Calculated properties

PBEsol on HSE06 geometries predicts that F on O's site next to La on Hf's site in monoclinic HfO2 (P21/c) (charge +1, spin 1/2, on the O site with 3 Hf at a mean 2.08 Å, about C1 symmetry, nucleus: Hf with 7 O at 2.01 to 2.32 Å, 2.11 Å from the atom with the most spin) has a site spin magnetisation (Voronoi-cell integration) of -0.009 electrons.

HSE06 gives Si on C's site next to vanadium (V, which isn't a vacancy) on Si's site in 4H-SiC (P63mc) (4H polytype, charge +2, spin 1/2, on the hexagonal site of C and the hexagonal site of Si, about Cs symmetry, nucleus: Si with 4 C at 1.88 to 1.90 Å, 3.59 Å from the atom with the most spin, mean of 2 alike) a site spin magnetisation (Voronoi-cell integration) of 0.005 electrons, an atomic s spin population ρ$_s$ (PAW sphere) of 0.001 electrons and a p-orbital spin population in the atom's PAW sphere of 0.002 electrons.

DD-PBE0 on HSE06 geometries predicts that an Ag interstitial ($\mathrm{Ag_{i}}$) in α-aluminum oxide (charge 0, spin 1/2, about C3 symmetry, nucleus: Ag with 2 Al at 2.17 to 2.41 Å and 6 O at 2.22 to 2.27 Å, part of the defect, 2.17 Å from the atom with the most spin) (remark: this charge is never the stable one) has a site spin magnetisation (Voronoi-cell integration) of 0.185 electrons.

HSE06 predicts that the Si–vacancy complex ($\mathrm{Si_{Ga}}$–$\mathrm{V_{P}}$) in zinc-blende gallium phosphide (charge +1, spin 1/2, about Cs symmetry, nucleus: Ga with 4 P at 2.35 to 2.39 Å, 3.9 Å from the atom with the most spin) (remark: this charge is never the stable one) has a site spin magnetisation (Voronoi-cell integration) of 0.019 electrons, an atomic s spin population ρ$_s$ (PAW sphere) of 0.004 electrons, a p-orbital spin population in the atom's PAW sphere of 0.013 electrons and a d contribution to the site's PAW-sphere spin magnetisation of 0.003 electrons.

HSE06 predicts that the Ta–Y complex ($\mathrm{Ta_{Hf}}$–$\mathrm{Y_{Zr}}$) in HZO (No. 7) (polar orthorhombic phase, Hf and Zr in alternate (001) planes, charge +1, spin 1/2, about C1 symmetry, nucleus: Hf with 7 O at 2.05 to 2.21 Å, 2.16 Å from the atom with the most spin) (remark: a lower, rearranged state exists) has a site spin magnetisation (Voronoi-cell integration) of -0.018 electrons, an atomic s spin population ρ$_s$ (PAW sphere) of -0.001 electrons, a p-orbital spin population in the atom's PAW sphere of -0.001 electrons and a d contribution to the site's PAW-sphere spin magnetisation of -0.018 electrons.

HSE06 predicts that a substitutional Cr impurity at the La site ($\mathrm{Cr_{La}}$) in hexagonal lanthana (No. 164) (charge +1, spin 1, about C3v symmetry, nucleus: Cr with 4 O at 1.77 to 1.82 Å, part of the defect and with the most spin) has a site spin magnetisation (Voronoi-cell integration) of 1.895 electrons, an atomic s spin population ρ$_s$ (PAW sphere) of 0.018 electrons, a p-orbital spin population in the atom's PAW sphere of 0.007 electrons and a d contribution to the site's PAW-sphere spin magnetisation of 1.875 electrons.

PBEsol on HSE06 geometries predicts that the Bi–vacancy complex ($\mathrm{Bi_{Si}}$–$\mathrm{V_{Si}}$) in diamond cubic silicon (charge +1, spin 1, about Cs symmetry, nucleus: Si with 3 Si at 2.34 to 2.37 Å and 1 Bi at 2.77 Å, 4.52 Å from the atom with the most spin) (remark: the ground state is unsure; not a gapped ground state in this method) has a site spin magnetisation (Voronoi-cell integration) of 0.034 electrons.

HSE06 gives the Hf–Mg complex ($\mathrm{Hf_{Si}}$–$\mathrm{Mg_{Si}}$) in β-silicon nitride (charge -1, spin 1/2, about Cs symmetry, nucleus: Hf with 5 N at 1.98 to 2.64 Å, part of the defect, 1.98 Å from the atom with the most spin) a site spin magnetisation (Voronoi-cell integration) of -0.005 electrons, an atomic s spin population ρ$_s$ (PAW sphere) of -0.001 electrons, a p-orbital spin population in the atom's PAW sphere of 0.004 electrons and a d contribution to the site's PAW-sphere spin magnetisation of -0.014 electrons.

r²SCAN on HSE06 geometries gives Ag on Ge's site in diamond-cubic Ge (Fd-3m) (at the measured lattice, charge -2, spin 1/2, about Cs symmetry, nucleus: Ag with 4 Ge at 2.43 to 2.48 Å, part of the defect, 2.48 Å from the atom with the most spin) (remark: probably depends on the cell's size; sensitive to the k-mesh) a site spin magnetisation (Voronoi-cell integration) of 0.133 electrons.

HSE06 predicts that the Ti–Y complex ($\mathrm{Ti_{Zr}}$–$\mathrm{Y_{Zr}}$) in baddeleyite (zirconium dioxide) (charge 0, spin 1/2, about C1 symmetry, nucleus: Ti with 6 O at 1.85 to 2.14 Å, part of the defect, 2.85 Å from the atom with the most spin) (remark: a lower, rearranged state exists) has a site spin magnetisation (Voronoi-cell integration) of -0.019 electrons, an atomic s spin population ρ$_s$ (PAW sphere) of -0.001 electrons, a p-orbital spin population in the atom's PAW sphere of -0.001 electrons and a d contribution to the site's PAW-sphere spin magnetisation of -0.018 electrons.

HSE06 predicts that Si on Al's site next to a vacancy of N in wurtzite AlN (P63mc) (charge -1, spin 1/2, about Cs symmetry, nucleus: Si with 3 N at 1.83 to 1.87 Å, part of the defect, 2.78 Å from the atom with the most spin) has a site spin magnetisation (Voronoi-cell integration) of 0.077 electrons, an atomic s spin population ρ$_s$ (PAW sphere) of -0.002 electrons, a p-orbital spin population in the atom's PAW sphere of 0.007 electrons and a d contribution to the site's PAW-sphere spin magnetisation of 0.008 electrons.

HSE06 predicts that a substitutional vanadium impurity at the Ge site in rutile germania (charge -1, spin 1, about D2h symmetry, nucleus: V with 6 O at 1.97 Å, part of the defect and with the most spin) has a site spin magnetisation (Voronoi-cell integration) of 1.821 electrons, an atomic s spin population ρ$_s$ (PAW sphere) of 0.011 electrons, a p-orbital spin population in the atom's PAW sphere of 0.015 electrons and a d contribution to the site's PAW-sphere spin magnetisation of 1.808 electrons.